Calculated properties

Crystal  Space group  System  Theory  Remark  Calculated Eg^dir [eV]  observed
ScInO₃  R-3  -  SCAN  -  4.026  -
HfS₂  R-3m  +0.5% uniaxial deformation along [0001]  SG4  -  2.008  -
ordered Mg₀.₂₅Hg₀.₇₅S  P-4m2  -  HSE06  -  1.174  -
InGa3NP2As  Pmm2  -3% biaxial strain in the (001) plane  TASK  -  0.644  -
Cs₄TlCl₅  I4  +2.4% uniaxial deformation along [100]  HSE06  -  5.275  -
ordered In₀.₅Ga₀.₅Te  P3m1  -  HSE06+D3(BJ)  -  0.896  -
MgZrIrTl  F-43m  -  DD-RSH-CAM  -  1.366  -
Ca₂PtSe  R-3m  -  PBEsol  -  0.931  -
Zn₂TiO₄  Imma  with the lattice vectors of Zn₂HfO₄  PBEsol  -  1.928  unstrained Zn2TiO4 (cubic inverse spinel, Fd-3m): optical gap 3.56 eV (direct Tauc plot, phase assigned within multiphase powder, diffuse reflectance Tauc plot)
PbTe2  Pa-3  -  PBEsol  doubtful: the gap is so narrow that the bands may be crossed or inverted  0.390  -
Mg3ZnO4  Cmmm  -  WC  -  3.436  -
ordered LaInTe₀.₅Se₁.₅  Pm  -  HSE06  -  0.861  -